First-principles data

## Sr2Au2MgO2Se2 in I4/mmm
PBEsol results
VRH shear modulus G: 35.58 GPa
Young's modulus E in the Hill approximation: 93.08 GPa
c11: 143.0 GPa
c12: 79.23 GPa
c13: 53.26 GPa
c33: 96.10 GPa

## ScAuTe₂ (scandium gold telluride) in R3̄m
PBEsol results
c44: 3.05 GPa
VRH Poisson's ratio: 0.396

## TaAu intermetallic in P4/nmm, -1.2% strain applied along the [100] axis
AM05 results
average DOS within approximately ±0.2 eV of the Fermi level: 0.791 states/eV per atom
⟨v_F⟩: 5.002 10⁵ m/s

## In₅PAs₂Sb₂ in Imm2
HSE06 results
theoretical E_g (direct): 0.295 eV

## BaAlGaSe4 in Ama2, +3% uniaxial strain along [001]
PET-OMat-S+D3(BJ) (machine-learned potential) results
mean atomic volume: 28.9 Å^3/atom

## Sr₃La₄O₉ (strontium lanthanum oxide) in R3
PBEsol results
theoretical E_g (direct): 3.189 eV

## SnMoS₂Se₂ in P6̄m2
rVV10 results
theoretical band-gap energy: 0.00 eV

## Sc4As3S in Cmmm, +2% biaxial strain in the (001) plane
HISS results
average DOS within approximately ±0.2 eV of the Fermi level: 0.203 states/eV per atom
E(ε) − E(0): 9.987 meV/atom
mean in-plane stress (negative in compression): 3.937 GPa